According to transition-state theory on ωB97M-V//r2SCAN+rVV10, the etch step CH3Cl(g) → CH3 (on 1 O and 1 Sr) + Cl (on 2 Sr) (CH3Cl breaking its C-Cl bond) on bare tetragonal SrTiO3(001), SrO-ended (1.21 nm² cell) (remark: not checked against measurements) has a log10 of the rate of crossing the barrier in s⁻¹ (from the gas at 1 Torr, per free site, 25 °C) of -14.0, a log10 of the rate of crossing the barrier in s⁻¹ (from the gas at 1 Torr, per free site, 250 °C) of -7.1, a log10 of the rate of crossing the barrier in s⁻¹ (from the gas at 1 Torr, per free site, 600 °C) of -3.2, a log10 of the rate constant of crossing the barrier in s⁻¹ (from the adsorbed state, 25 °C) of -10.6, a log10 of the rate constant of crossing the barrier in s⁻¹ (from the adsorbed state, 250 °C) of -0.8 and a log10 of the rate constant of crossing the barrier in s⁻¹ (from the adsorbed state, 600 °C) of 4.4.